DFT results

| crystal | symmetry | system | functional | remark | theoretical band gap [eV] | experiment |
|---|---|---|---|---|---|---|
| HgAlBr4 | P-1 | - | DD-r2SCANH | - | 4.26 | - |
| SnInBa2P | P2_1/m, monoclinic | - | DFT (r2SCAN) | doubtful: the gap is so narrow that the bands may be crossed or inverted | 0.08 | - |
| Al4InNAs4 | R3m, rhombohedral | - | hybrid DFT (HSE06) | - | 0.00 | - |
| WGaInO6 | P-31c, trigonal | uniaxially strained by -1.5% along [0001] | hybrid DFT (HSE06) | - | 4.11 | - |
| TaZrHfTe6 | R3, rhombohedral | - | TASK | - | 0.00 | - |
| Ga2RhO6 | Pnnm, orthorhombic | - | hybrid DFT (HSE06) | - | 0.00 | - |
| SnYbLi | P-6m2, hexagonal | - | SCAN | 4f levels left out | 0.00 | - |
| tetragonal YC2 | I4/mmm | +2% uniaxial strain along [110], other dimensions held | PBEsol+SOC | - | 0.00 | unstrained YC2 (CaC2 type (C11a), body-centred tetragonal, I4/mmm): band gap = 0 eV (a metal, no gap) |
| Al2In4P5As | P3m1, trigonal | +1.6% biaxial strain parallel to (0001) | vdW-DF-C09 | - | 0.85 | - |
| PbSnTeSe | Pmm2 | -1.5% uniaxial strain along [100], other dimensions held | CAM-B3LYP | - | 2.64 | - |
| Y2Mn2Ga2B | C2/m | -0.5% biaxial strain in the (100) plane | SOGGA | - | 0.00 | - |
| CaH2 (calcium hydride) | Fm-3m, cubic | Pbcn before structural optimization | AM05 | - | 0.00 | - |
| In2CuSb | Amm2 | - | HSE12s | - | 0.00 | - |
| Al2NiCuRh2 | Fmm2, orthorhombic | - | MVS | - | 0.00 | - |
| CrAgRb2I6 | P-3m1, trigonal | FM state | hybrid DFT (HSE06) | - | 1.57 | - |
| BiSe2 (bismuth diselenide) | P-1, triclinic | pressure: 2 GPa | HSE12+SOC | - | 0.40 | - |